First-principles data

## 2×2 Al adatom structure of clean AlN(000-1), reaction B(C2H5)3(g) → B(C2H5)2* + C2H5* (dissociative adsorption; B(C2H5)2 goes to the N rest atom and C2H5 to the Al adatom) at an adatom and the nearest rest atom (bare Al and bare N), 1.00 nm² surface cell
transition-state theory on rev-vdW-DF2//r2SCAN+rVV10 results
remark: r2SCAN+rVV10 missed its lab check on barriers
log10 k_ads→TS (k in s⁻¹) at 1100 °C: 11.6
log10 k_ads→TS (k in s⁻¹) at 1350 °C: 11.9
log10 k_ads→TS (k in s⁻¹) at 1600 °C: 12.1